DFT results

According to RPBE on rescaled r2SCAN geometries (VASP), In_Au at the (111) CTB in cubic Au (Fm3̄m) (relative to the bulk site) (remark: not checked against measurements) has a relative energy of the site with local hexagonal stacking at a distance of 0.0 Å from the middle of the fault of -0.035 eV and a relative energy of the site with local cubic stacking at a distance of 2.4 Å from the middle of the fault of -0.022 eV. At the r2SCAN (VASP) level, Sb substituting for N at an intrinsic stacking fault (ISF) on (111) in cubic AlN (F4̄3m) (charge state 0, relative to its bulk site) (remark: not checked against measurements) shows a relative defect energy ΔE at a hexagonal (h) site 0.3 Å from the fault mid-plane towards the anion-polar face of 0.352 eV, a segregation energy in a hexagonally stacked layer 2.2 Å from the fault centre towards the cation face of 0.112 eV, a relative defect energy ΔE at a cubic (k) site 2.8 Å from the fault mid-plane towards the anion-polar face of 0.107 eV, a site energy at 4.7 Å from the fault center toward the cation face (cubic stacking) of -0.142 eV and a site energy at 12.3 Å from the fault center toward the cation face (cubic stacking) of 0.009 eV.